Simulation summary

threefold-coordinated oxygen vacancy adjacent to Sn in polar HfO2 at Δμ(O) = −3 eV by VASP (PBEsol, Makov-Payne) -> thermal trap depth of the first electron 2.67 eV, optical detrapping energy of the first captured electron 3.86 eV, binding energy (BE) 0.162 eV